First-principles data

formula & symmetry & method & remark & alloy formation enthalpy from the Cm parent compounds NbAsI and NbAsBr [meV/atom] \\
\hline
Nb$_{3}$As$_{3}$IBr$_{2}$ & Cm, No. 8 & DFT-PBE & doubtful: the cell and its end members may not have kept one structure & 29.17 \\
Nb$_{3}$As$_{3}$I$_{2}$Br & Cm, No. 8 & DFT-PBE & doubtful: the cell and its end members may not have kept one structure & 9.926 \\